We ran r2SCAN on the $\mathrm{Se_{As}}$ defect (next to 4 Ga) in Ga$_{2}$AlPAs$_{2}$ [P3m1, trigonal] (site fraction 1/8) (remark: doubtful) and found that its substitution energy is 0.6 eV.

When the zinc-blende aluminium nitride (110) surface (13.9 Å thick film) is calculated with r2SCAN, the ionization potential is 5.9 eV. As measured, AlN (P63mc) has an ionisation energy of 9.5 eV (air-exposed epitaxial film, unchanged after sputter and anneal, synchrotron ARUPS).

When lutetium sesquioxide (Lu$_{2}$O$_{3}$) [R-3c, rhombohedral] is calculated with PBEsol, the elastic constant C44 is 75.26 GPa, the Poisson's ratio (Hill average) is 0.304, the longitudinal speed of sound in a polycrystal is 5.126 km/s, the transverse speed of sound in a polycrystal is 2.718 km/s and the elastic Debye temperature is 380.5 K. As measured, Lu2O3 (Mn2O3 type, Ia-3) has a Poisson's ratio of 0.287 (polycrystal, 293 K, 96% dense, resonance), a longitudinal speed of sound of 5.073 km/s (polycrystal, 293 K, 96% dense, resonance), a transverse speed of sound of 2.772 km/s (polycrystal, 293 K, 96% dense, resonance) and a Debye temperature of 376.1 K (polycrystal, 293 K, from elastic constants, 96% dense).

We ran SevenNet-0 (machine-learned potential) on the (110) surface of NiIr [P4/mmm] (7.5 Å film) and found that its surface energy is 2.4 J/m².

When the $\mathrm{Au_{Co}}$ defect in TaCo$_{2}$ [Fd-3m, cubic] (site fraction 1/16) is calculated with PBE, the density of states within about 0.4 eV of the Fermi level is 1.354 states/eV per atom, the spin polarisation near the Fermi level is -10.21 % and the largest spin moment on one atom is 0.303 μB.

When the Ba$_{2}$AlSb (010) surface [Amm2, orthorhombic] (10.5 Å thick film) is calculated with PBE+D3(BJ), the work function is 2.8 eV.

When a (100) slab of barium metatantalate (BaTa$_{2}$O$_{6}$) [Pbam, orthorhombic] (12.2 Å thick film) is calculated with HSE06@PBE, the theoretical band gap is 4.6 eV. Experiment gives bulk BaTa2O6 (orthorhombic) a band gap of 4.1 eV.

We ran PBEsol on the cubic indium mononitride (110) surface (10.7 Å thick film) and found that its ionization potential is 5.3 eV.

We ran PBEsol on the ordered PbS$_{0.5}$Se$_{0.5}$ (100) surface [P4/nmm, tetragonal] (4.2 Å thick film) and found that its electron affinity is 3.2 eV.

When the (11-20) surface of Al2CO [P-6m2] (3.5 Å film) is calculated with HSE06@PBE, the ionization potential is 6.1 eV.

We ran PBE on MgZnSn2O6 [R3] and found that its shear modulus (Hill average) is 63.69 GPa, its Young's modulus (Hill average) is 166.3 GPa, its highest zone-centre vibration of the computed cell is 622.0 cm⁻¹, its energy of mixing from ZnSnO3 and MgSnO3 in the R32 structure is -4.371 meV/atom, its Poisson's ratio (Hill average) is 0.306 and its longitudinal speed of sound in a polycrystal is 6.183 km/s.

When the $\mathrm{Ta_{Sn}}$ defect in SnSSe [P-3m1, trigonal] (-0.8% biaxial strain in the (0001) plane (indexed on the ordered cell), 25% Ta doping) is calculated with PBE+D3(BJ), the lattice constant a is 3.725 Å, the lattice constant c is 11.70 Å, the mean distance from the doped site to its 6 nearest neighbours is 2.596 Å and the change in volume per atom is -1.389 %.

We ran PBE on the $\mathrm{Mo_{Ti}}$ defect in ZrGa2-type TiAl$_{2}$ (site fraction 1/12) and found that its lattice constant a is 3.930 Å, its lattice constant b is 12.17 Å, its lattice constant c is 3.985 Å, its mean distance from the doped site to its 12 nearest neighbours is 2.829 Å and its change in volume per atom is -0.500 %.

We ran PBE on In$_{3}$P$_{2}$Sb [Imm2, orthorhombic] and found that its volume is 29 Å³ per atom.

When a (001) thin film of hafnium(IV) carbide (HfC) (approximately 12 Å thick, with V on the outermost Hf sites) is calculated with PBE, the theoretical band gap is 0.0 eV.

When the ordered Hf$_{0.5}$Ti$_{0.5}$O$_{2}$ (110) surface [I4$_{1}$md, tetragonal] (9.4 Å thick film) is calculated with PBE, the electron affinity is 4.6 eV.